Simulation summary

[r2SCAN+D4] Li3Cu(C5H4O3N2)(C6H4O3N)2(C7H4O3)·4H2O (P1): mass density = 1.75 g/cm3, formation energy with respect to competing phases = 180 meV per atom
[hybrid DFT (HSE06)] Al₂BeSiAs₄ (I4̄): atomic volume = 21 Å3/atom
[the study of a defect (r2SCAN+rVV10, against HSE06's band edges)] SnGa₂MgAs₄ (I4̄2m), Ge substituting for As: ΔHf of the defect at EF = E_VBM + Eg/2 in its most favorable growth limit = 1.16 eV
[DFT (r2SCAN)] Pd₃Ni (I4/mmm): ΔEf = 0.0 eV per atom
[DFT (r2SCAN)] AlScY (Pnma): ΔEf = -0.3 eV per atom
[DFT (r2SCAN)] TiSi₆B₄H₁₆F₂₄ (C2): magnetization M = 0.0 μB per atom
[r2SCAN+rVV10] CdIn4P4S (R3m): ΔEf = -0.4 eV per atom
[DFT (r2SCAN)] MoTa₆PdLa₈O₃₂ (100) (P1): specific surface energy = 1.0 J m⁻²
[DFT (r2SCAN)] HfBa₂O₄ (001) (I4/mmm): ionisation energy I at the semilocal level = 3.85 eV, depth of the conduction band minimum below the vacuum level in semilocal DFT = 0.01 eV
[DFT (r2SCAN)] Ir₄Y₅Ge₁₀ (110) (P4/mbm): vacuum work function = 3.5 eV
[DFT (r2SCAN)] Ti₆ON₅ (C2/m): mass density = 5.41 g/cm3, formation energy with respect to competing phases = 3 meV per atom, cohesive energy of the solid = 6.65 eV per atom, density of states at the Fermi level = 0.49 per eV per atom
[HSE06 with spin-orbit coupling] BiMgK (P4/nmm): Eg,dir − Eg (HSE06+SOC) = 0.00 eV, SOC-induced band gap narrowing (HSE06) = 0.61 eV
[DFT (r2SCAN)] Mo₃Ga₃TlO₁₁ (P6₃mc): ΔEf = -2.0 eV per atom
[DFT (r2SCAN)] RhMnSb (P4/nmm) (remark: the magnetic order is undecided): magnetization M = 0.0 μB per atom; vs expt.: RhMnSb (C1_b half-Heusler, F-43m): saturation moment per atom = 1.21 μB
[DFT (r2SCAN)] SrRh (Cmcm): magnetization M = 0.0 μB per atom
[HSE06+D3] AlGeSe3 (R-3): ΔEf = -0.6 eV per atom
[the study of a defect (r2SCAN, against HSE06's band edges)] WLu₂O₆ (P2/c), Tc substituting for Lu: ΔHf of the defect at EF = E_VBM + Eg/2 in its most favorable growth limit = 0.20 eV
[DFT (r2SCAN)] La17GdO24ICl5 (P1) (remark: the magnetic order is undecided): magnetization M = 0.1 μB per atom
[DFT (r2SCAN)] Pt₄Zn₅Mg₃O₁₆ (001) (Cmm2) (remark: may be polar): specific surface energy = 1.6 J m⁻²
[DFT (r2SCAN)] Pt₃NiCo₂ (Cmmm): modulus of elasticity in shear = 104 GPa, elastic modulus (E) = 272 GPa
[r2SCAN+rVV10] BiAuBa (P6₃/mmc): modulus of elasticity in shear = 25 GPa, elastic modulus (E) = 65 GPa
[DFT (r2SCAN)] CuNi₂Ge₃ (101̄0) (P6₃/mcm): vacuum work function = 4.5 eV
[r2SCAN+U+rVV10] Cu₄Se₄O₁₅ (Pm): atomic volume = 12 Å3/atom
[DFT (r2SCAN)] ordered Ta₄Se₀.₅S₀.₅ (C2/m): mass density = 14.16 g/cm3, formation energy with respect to competing phases = 78 meV per atom, cohesive energy of the solid = 7.22 eV per atom, density of states at the Fermi level = 0.72 per eV per atom